Compound	Case	Functional	Formation energy [eV]
chalcopyrite MgSnP₂	point defect Va_Sn⁰, 32-atom supercell, referenced to the pure elements	r2SCAN meta-GGA	5.49